Calculated properties

amorphous form of InGaZnO<sub>4</sub>, O atom (bonded to 3 In and 1 Ga; 3.27 Å from the defect) at an O vacancy holding one H (charge +1; as H on metal; the missing O was bonded to 1 In, 1 Ga and 2 Zn; nearest metals Ga at 1.9 Å, Zn at 2.3 Å, Zn at 2.4 Å, In at 2.5 Å and Zn at 3.2 Å); r²SCAN (remark: such values missed their lab check; a learned potential made the glass); ¹⁷O quadrupolar coupling constant C_Q: -2.66 MHz; asymmetry parameter η of the electric field gradient tensor: 0.87
organosilicate glass (SiCOH) with one methyl group to three Si (modelled as Si30C10O55H30), reaction Si-CH3 + H2O → Si-OH + CH4 of one molecule with one Si-CH3 bond, at one 1.83 Å bond picked for a low transition state, with the attacked Si bonded to 3 O and 1 C, and the leaving C to 3 H and 1 Si at angles of 109°, 111° and 113° to the bond; rev-vdW-DF2 on r2SCAN+rVV10 geometries (remark: not checked against measurements; the glass is a bond-switching model); ΔE(free molecule + empty glass → pre-reaction complex): -0.28 eV
anatase TiO2 with 1 Bi for Ti and 1 F for O in 8 formula units, lowest arrangement found, stress-free, space group P1, the ideal anatase cell's axes a ≤ b; PBEsol (remark: not checked against measurements; functionals give different space groups); a: 3.779 Å; unit-cell edge length b: 3.811 Å; c-axis length: 10.206 Å; formula unit volume V<sub>fu</sub>: 36.74 Å³; maximum deviation of the cell angles from 90°: 0.3 degrees
N_O in a-In<sub>2</sub>O<sub>3</sub>, site mean; HSE06 (remark: a learned potential made the glass; not checked against measurements, and a related check on crystals missed); transition level ε(1+/1−) measured from the VBM: 1.72 eV
Si(001)–Si<sub>2</sub>N<sub>2</sub>O interface, O atom (bonded to 2 Si at 1.61 to 1.66 Å with an angle of 132°; 0.1 Å into the Si from the interface) in a stack; HSE06 (remark: one small model of the interface); ground-state O partial charge from intrinsic atomic orbitals: -0.91 e
asymmetric Σ17 GB (1 -5 5)∥(-7 -1 1) in bcc Mo, θ = 61.9°, with C on an interstitial site, rank 27 among 64 sites, lowest MLIP energy first, solute density 0.71 nm⁻²; PBEsol (remark: not checked against measurements); segregation energy relative to the most stable bulk Mo site (negative = bound): -0.93 eV
2H-MoSe<sub>2</sub> (space group P63/mmc) with Ta replacing 4.17% of the Mo atoms (6.7×10²⁰ cm⁻³), bulk layered host at its undoped r2SCAN+rVV10 lattice constants, regularly spaced neutral dopants, without spin-orbit effects; TASK on r2SCAN+rVV10 geometries (remark: the same calculation in HSE06 missed its lab check); calculated change in E<sub>g</sub> on adding as many holes to the undoped host in jellium: 0.006 eV
monoclinic HfO2(010) between TiN(001) electrodes with 3.7 more O per nm², Ti atom (bonded to 5 N at 2.03 to 2.13 Å and 1 O at 2.14 Å; bonded to the added O; 2.2 Å into the electrode from the electrode's outer plane) at interstitial O (2.3 Å into the electrode from the electrode's outer plane) in a stack; PBEsol ΔSCF on r2SCAN geometries (remark: atoms' shifts narrowly missed their lab check; one small model of the interface; includes a wider rearrangement of the stack; atoms move off their sites); Ti 2p binding energy shift with respect to the same atom without the defect: 0.12 eV; initial-state term of ΔE<sub>B</sub>(Ti 2p) relative to the same atom in the defect-free model: 0.18 eV; final-state term of ΔE<sub>B</sub>(Ti 2p) relative to the same atom in the defect-free model: -0.06 eV
Nb (space group Im-3m), free-standing (110) slab, 3.05 nm thick,, thickness 13 ML, temperature 300 K, current direction [001]; PBEsol on rescaled r2SCAN geometries (remark: not checked against measurements); ballistic-limit G/W (chemical potential shift Δμ = -0.2 eV): 75.2 G₀/nm; ballistic-limit G/W (chemical potential shift Δμ = -0.1 eV): 73.7 G₀/nm; ballistic-limit G/W (chemical potential shift Δμ = +0.1 eV): 64.3 G₀/nm; ballistic-limit G/W (chemical potential shift Δμ = +0.2 eV): 58.9 G₀/nm
bare Co(0001), reaction MoOCl4 → MoOCl3* + Cl*, 0.84 nm² cell, gas at 10 Pa; transition-state theory on rev-vdW-DF2//r2SCAN+rVV10 (remark: this method missed its lab check on sticking probabilities; a lower path may exist; its electronic state is in doubt; the adsorbed molecule has a nearly broken bond; with estimated vibrations); activation energy for reaction out of the adsorbed state from the Arrhenius equation at 250 °C: 0.23 eV; log10 of the rate constant from the adsorbed state in s⁻¹ at 250 °C: 10.3; log10(r<sub>fwd</sub> / s⁻¹) per site at 250 °C, reverse reaction neglected: 4.2
an SnS-type monolayer of GeS, at -2% strain along the zigzag axis with the other axis held, relaxed from a polar start; r²SCAN (remark: not checked against measurements); VBM relative to the vacuum level above: -5.358 eV; E<sub>CBM</sub> w.r.t. the vacuum above the top surface: -3.406 eV
W (space group Pm-3n), F interstitial defect (F<sub>i</sub>), ground-state configuration, F adjacent to 5 W, F<sub>2</sub> gas as the F reservoir; PBEsol on rescaled r2SCAN geometries (remark: not checked against measurements); dissolution energy neglecting zero-point vibrations: 2.04 eV; impurity solution energy after r2SCAN zero-point correction: 2.08 eV
Ga-Zn-O in the amorphous phase (Ga:Zn at. ratio 5:1), O atom (bonded to 3 Ga; 2.56 Å from the defect) at an O vacancy holding two H (charge 0; as two H on metals; the missing O was bonded to 2 Ga and 2 Zn; nearest metals Zn at 1.8 Å, Ga at 2.0 Å, Ga at 2.1 Å, Zn at 2.3 Å and Ga at 3.3 Å); LAK on r2SCAN geometries (remark: such values missed their lab check; a learned potential made the glass); ¹⁷O quadrupolar coupling constant C_Q: 5.60 MHz
Ga<sub>0.75</sub>Sc<sub>0.25</sub>N, layered hexagonal, buckling suppressed by constraint, Gd dopant on 4.17% of cation sites, 0 GPa, Ga<sub>34</sub>Sc<sub>12</sub>Gd<sub>2</sub>N<sub>48</sub> quasirandom supercell, single configuration; HSE06 on r2SCAN+rVV10 geometries (remark: this method missed its lab check; 4f levels left out); calculated bandgap (counting any defect levels): 2.59 eV
a Si dangling bond (backed by three O) near the interface of SiO2 on Si(001) (model 2), 2.6 Å into the amorphous SiO2 from interface 1, total charge 0, reaction: Si• + H2 → Si-H + H; r2SCAN+rVV10 (remark: one path at one site in one model; the reactants have a lower arrangement; the same calculation in HSE06 missed its lab check); initial-state energy relative to the isolated neutral dangling bond and gas-phase H<sub>2</sub>: 0.17 eV
gaseous NiH2, name: nickel dihydride; ωB97X-D3(BJ) (remark: a ground state's spin is unsure); distance from the nickel centre to a ligand hydrogen atom: 1.539 Å; H–Ni–H valence angle: 133 degrees
atomic Si adsorbed on Al/Ni-terminated NiAl(110); rev-vdW-DF2 (remark: this method missed its lab check); formation energy relative to SiH<sub>4</sub>(g) and H<sub>2</sub>(g): 0.02 eV
gaseous Mn(thd)2, thd: 2,2,6,6-tetramethyl-3,5-heptanedionato; PBE0-D3(BJ); molecular dipole moment: 0.00 D; orbital energy of the HOMO: -5.92 eV; calculated HOMO–LUMO gap: 4.43 eV; vibrational zero-point energy: 1481.8 kJ mol⁻¹; S°(298 K): 842 J/(mol K); harmonic vibrational frequency of the most intense IR band: 1626 cm^-1
polar orthorhombic HfO<sub>2</sub> (space group 29) with cation-site Fe at 12.5% and compensating O vacancies on 3.12% of the O sublattice, 0 GPa, Hf<sub>28</sub>Fe<sub>4</sub>O<sub>62</sub> quasirandom supercell, single configuration; LDA (remark: not checked against measurements); calculated bandgap (counting any defect levels): 0.21 eV
CHC adsorbed on Ni-terminated δ-Ni<sub>2</sub>Si(100) (axes b < a < c), surface cell area 1.05 nm²; RPBE//rev-vdW-DF2 (remark: not checked against measurements); average formation energy per adsorbate at a coverage of 1.0 nm⁻², relative to gas-phase CH<sub>4</sub> and H<sub>2</sub>: 3.79 eV; average formation energy per adsorbate at a coverage of 1.9 nm⁻², relative to gas-phase CH<sub>4</sub> and H<sub>2</sub>: 3.87 eV; average formation energy per adsorbate at a coverage of 2.9 nm⁻², relative to gas-phase CH<sub>4</sub> and H<sub>2</sub>: 3.86 eV; average formation energy per adsorbate at a coverage of 3.8 nm⁻², relative to gas-phase CH<sub>4</sub> and H<sub>2</sub>: 3.90 eV; average formation energy per adsorbate at a coverage of 4.8 nm⁻², relative to gas-phase CH<sub>4</sub> and H<sub>2</sub>: 4.04 eV; average formation energy per adsorbate at a coverage of 5.7 nm⁻², relative to gas-phase CH<sub>4</sub> and H<sub>2</sub>: 4.12 eV
clean Cu(111), Si atom (in CH3Cl2Si; bonded to C and 2 Cl, and to Cu of the surface) of reacted SiMeCl3 (split into CH3Cl2Si (on Cu) and Cl (on Cu)), adsorbate coverage of 1.14 per nm²; RPBE ΔSCF on r2SCAN+rVV10 geometries (remark: not checked against measurements; other products may be lower); core-level Si 2p3/2 binding-energy shift (relative to Si bonded to C and 3 Cl in gaseous SiMeCl3, after adding the adsorbate-free surface's work function): -3.46 eV
clean Si(001)-2×1, reaction SiH3Cl(g) → SiH2Cl* + H* (dissociative adsorption) at neighbouring atoms of two dimers in one row (bare Ge and bare Ge), 2.36 nm² cell; r2SCAN+rVV10 (remark: a state with two lone dangling bonds may have a lower, spin-polarized form); Si–Ge distance for the bond formed in the reaction, in the product: 2.37 Å; H–Ge distance for the bond formed in the reaction, in the product: 1.53 Å
gaseous ZnEt(NiPr2), name: (diisopropylamido)(ethyl)zinc; ωB97M-V without VV10//ωB97X-D3(BJ); electric dipole moment: 0.25 D
amorphous MoO<sub>3</sub> with 4.1 OH/nm² (model of the native oxide on Mo), reaction OH* + AcOH → OAc* + H2O (AcOH = acetic acid), 1.46 nm² supercell; r2SCAN+rVV10 (remark: one patch of a glass that a learned potential made); Bader charge on the reacting Mo atom in the transition state: 2.78 e; Bader charge on the reacting H atom in the transition state: 0.65 e